Simulation summary

When AgZn2Lu3Li3 [P-62m, no. 189] is calculated with r2SCAN+SOC, the E_form is -0.17 eV per atom.

When W2B [I4/mcm] is calculated with LDA, the E_form is -0.30 eV per atom. Measurements on it find a formation enthalpy of -65.3 kJ/mol (tetragonal C16 CuAl2-type, 298 K).

We ran r2SCAN+rVV10 on Ir3RuSc4 [I4/mmm, no. 139] (remark: doubtful: it includes the strain energy of another functional's geometry) and found that its E_form is -1.04 eV per atom.

We ran BEEF-vdW on ScNi4Al [Cmmm] and found that its E_form is -0.48 eV per atom.

When Ga5InAs6 [P3m1, no. 156] is calculated with r²SCAN, the E_form is -0.43 eV per atom.

We ran PET-OMat-S (machine-learned potential) on ZrWIr6 [P-6m2] and found that its E_form is -0.57 eV per atom.

When Al2NiIr2Zr3Mg [Amm2, no. 38] is calculated with LDA, the E_form is -0.73 eV per atom.

When BiMnLaO6 [P312, no. 149] is calculated with r²SCAN (remark: not the ground state), the E_form is -2.12 eV per atom.

When Zn4Cd4S5Se3 [P3m1, no. 156] is calculated with r²SCAN, the E_form is -0.83 eV per atom.

We ran GGA-PBEsol on Be3Hg2S4Se [R3m, no. 160] and found that its E_form is -0.56 eV per atom.

We ran optB88-vdW on BaPtCdSn2 [Imm2] and found that its E_form is -0.55 eV per atom.

We ran PET-OMat-S (machine-learned potential) on Al2AgAsSe2 [I-4m2, no. 119] and found that its E_form is -0.55 eV per atom.

We ran r2SCAN+D3(BJ)-ATM on TaTi2ScO8 [I-4m2, no. 119] (remark: doubtful: it includes the strain energy of another functional's geometry) and found that its E_form is -3.26 eV per atom.

We ran vdW-DF-cx on ZnNi2Sc3 [P4/mmm, no. 123] (remark: doubtful: it includes the strain energy of another functional's geometry) and found that its E_form is -0.50 eV per atom.

When AlTiBiLaO6 [R3, no. 146] is calculated with HSE, the E_form is -2.74 eV per atom.

We ran r²SCAN on In7As2Sb5 [R3m, no. 160] and found that its E_form is -0.26 eV per atom.

We ran HSE06+D3(BJ) on Pt3SnS8 [C2/m, no. 12] and found that its E_form is -0.56 eV per atom.

We ran GGA-PBEsol on TiTaN2 [Pmma, no. 51] and found that its E_form is -1.36 eV per atom.

We ran r²SCAN on MgZn2Be3As3H3 [R3] and found that its E_form is -0.01 eV per atom.

When gadolinium vanadate [P4/nbm, no. 125] is calculated with HSE, the E_form is -3.02 eV per atom.

We ran mBEEF on AlCuCoTa [F-43m, no. 216] and found that its E_form is -0.31 eV per atom.

We ran MACE-MPA-0 (machine-learned potential) on TaHfBa2O6 [P4/mmm, no. 123] and found that its E_form is -3.25 eV per atom.

When SnRh5 [Cmmm, no. 65] is calculated with SCAN+rVV10 (remark: doubtful: it includes the strain energy of another functional's geometry), the E_form is -0.14 eV per atom.

We ran GGA-PBEsol on AuCaSi [Pmma, no. 51] and found that its E_form is -0.61 eV per atom.